When the nearest metal to an H on metal at an O vacancy holding one H (charge -1; with two electrons trapped on metals) in amorphous InGaZnO4 of low density (5.24 g/cm³) is calculated with HSE06 ΔSCF on r²SCAN geometries (remark: not checked against measurements; a learned potential made the glass; without the cell's charged background, about 0.2 eV higher per unit of positive charge; some sites may ionize in a larger cell; most sites are probably less stable than at charge +1), the core-level Zn 2p binding-energy shift (relative to its element's mean in the defect-free film, mean over 8 sites where that is Zn) is 0.01 eV, the core-level Zn 2p binding-energy shift (relative to its element's mean in the defect-free film, lowest of 8 sites where that is Zn) is -0.63 eV and the core-level Zn 2p binding-energy shift (relative to its element's mean in the defect-free film, highest of 8 sites where that is Zn) is 0.55 eV.